Calculated properties

## PtUGe (space group Imm2)
r2SCAN results
magnetization M: 0.00 Bohr magnetons per atom